| compound | system | method | remark | energy barrier relative to the adsorbed reactants [eV] | energy of the activated complex with the isolated reactants taken as zero [eV] | reverse activation barrier from an intermediate [eV] | overall barrier height including desorption, max(Ej − Ei) over all states i and later states j [eV] |
|---|---|---|---|---|---|---|---|
| α-quartz SiO2(0001) with 9.7 geminal silanols per nm² | reaction O-H* + WF6 → O-WF5* + HF (first ligand exchange), A_cell = 1.44 nm² | rev-vdW-DF2//r²SCAN+rVV10 | r2SCAN+rVV10 missed its lab check on barriers; a lower path may exist | 0.93 | 0.69 | 0.35 | 0.93 |